{"formula": "orthorhombic Sr-In-Ga compound Sr3In3Ga2", "sg": "Cmcm, #63", "xc": "DFT (r2SCAN)", "C11 [GPa]": 71.9, "C12 [GPa]": 24.1, "C13 [GPa]": 28.3, "C22 [GPa]": 74.0, "C23 [GPa]": 15.1, "C33 [GPa]": 74.2}
{"formula": "triclinic CAs2O5", "sg": "P1, #1", "xc": "r²SCAN+rVV10", "C44 [GPa]": 28.8, "C55 [GPa]": 23.6, "C66 [GPa]": 27.6, "C14 [GPa]": 6.4, "C15 [GPa]": 7.1, "C16 [GPa]": 11.0}